First-principles data

## Pt2MoGe2Si [Pmc2_1]
r²SCAN results
E_f: -0.5 eV/atom

## CoCaCl4 [Cmcm]
r2SCAN+U+rVV10 results
E_f: -1.8 eV/atom

## In2Pt3Ba [P6/mmm]
r²SCAN results
E_f: -0.7 eV/atom

## C12H10Br2CdN4S2 [C2/c]
r2SCAN+rVV10 results
E_f: -0.1 eV/atom